Relaxed structures from a DFT study of the recoil ejection of MoCl5 from the surface of a monolayer of MoS2, then modified (added Cl: 8.6 per nm²)

They can include metastable forms, forms that only their symmetry keeps from distorting, and reference structures, such as a clean host or a free molecule. Many lattices were held, and may come from another functional. Learned potentials proposed many of the starting structures, and made any amorphous part.

A slab (12 Cl, 16 Mo and 32 S atoms, net moment 3.8 μB), relaxed in r2SCAN:
60
Lattice="12.6927 0 0 -6.3464 10.9922 0 0 0 22.2" pbc="T T F"
S 4.801 0.891 1.888
S 1.563 0.952 1.873
S 6.402 3.654 1.878
S 4.736 6.448 1.874
S 7.974 6.388 1.889
S -3.119 9.15 1.878
S 7.972 0.912 1.991
S 9.541 3.653 1.977
S -1.547 6.408 1.991
S 0.021 9.149 1.977
S 11.111 0.948 2.056
S 3.058 3.751 2.069
S 1.591 6.444 2.056
S 6.23 9.248 2.071
S 0.065 3.76 2.215
S 3.238 9.256 2.215
Mo 3.178 1.75 3.407
Mo 4.859 4.634 3.402
Mo 6.351 7.246 3.408
Mo -4.661 10.13 3.403
Mo -0.043 1.861 3.51
Mo 6.331 1.854 3.488
Mo 7.935 4.586 3.491
Mo -3.189 7.35 3.488
Mo 3.13 7.357 3.511
Mo -1.585 10.082 3.491
Mo 9.505 1.88 3.558
Mo -1.647 4.59 3.585
Mo -0.014 7.376 3.558
Mo 1.526 10.086 3.585
S 2.693 3.965 4.1
S 5.867 9.46 4.103
S 1.597 0.927 5.01
S 4.724 0.957 5.027
S 6.303 3.69 5.034
S 4.77 6.423 5.01
S 7.898 6.453 5.028
S -3.217 9.187 5.034
S 7.892 0.963 5.097
S 9.452 3.704 5.109
S -1.628 6.459 5.097
S -0.068 9.2 5.109
Cl 11.085 1.024 5.195
S -0.038 3.736 5.209
Cl 1.565 6.52 5.196
S 3.135 9.232 5.209
Cl 2.88 3.773 6.943
Cl 6.051 9.27 6.945
S -0.734 3.468 7.079
S 2.439 8.964 7.08
Cl 10.486 0.425 8.474
Cl 0.969 5.918 8.475
Cl 1.468 1.361 8.565
Cl 4.642 6.86 8.571
Mo 1.162 3.623 8.688
Mo 4.331 9.122 8.69
Cl -0.568 3.463 10.183
Cl 2.598 8.963 10.18
Cl 2.735 3.891 10.343
Cl 5.902 9.394 10.347
